Simulation summary

## NbV2Pt (P42/mmc)
r²SCAN results
V spin moment magnitude (with SOC): 1.11 μB

## BiMgPtO6 (P42nm, tetragonal)
r²SCAN results
Pt spin moment magnitude (with SOC): 0.24 μB

## Sr2ScUO6 (P21/c, monoclinic)
r2SCAN+U results
U spin moment magnitude (with SOC): 0.83 μB
total spin magnetic moment with spin-orbit coupling: 0.95 μB per formula unit

## YFeIrGe2 (I-4m2, tetragonal)
r²SCAN results
Fe spin moment magnitude (with SOC): 2.48 μB

## FeIr5 (Cm)
r²SCAN results
Fe spin moment magnitude (with SOC): 3.23 μB
Ir spin moment magnitude (with SOC): 0.12 μB

## CrPa4O10 (P-1)
r²SCAN results
Cr spin moment magnitude (with SOC): 3.25 μB
Pa spin moment magnitude (with SOC): 0.23 μB
total spin magnetic moment with spin-orbit coupling: 2.68 μB per formula unit

## CrNi2Ir (Pmm2, orthorhombic)
r²SCAN results
Cr spin moment magnitude (with SOC): 2.20 μB

## Sc2PaMoO8 (Cmmm)
r²SCAN results
Mo spin moment magnitude (with SOC): 0.47 μB

## CaBe2Ge2-type UCo2P2
r²SCAN results
U spin moment magnitude (with SOC): 1.72 μB

## U2AsON (P3m1)
r²SCAN results
U spin moment magnitude (with SOC): 1.50 μB
total spin magnetic moment with spin-orbit coupling: 3.72 μB per formula unit

## Li3Y2PaS6 (C2/m)
r²SCAN results
Pa spin moment magnitude (with SOC): 0.90 μB

## RbNpWO6 (Imma, orthorhombic)
r²SCAN results
Np spin moment magnitude (with SOC): 1.63 μB
total spin magnetic moment with spin-orbit coupling: 1.87 μB per formula unit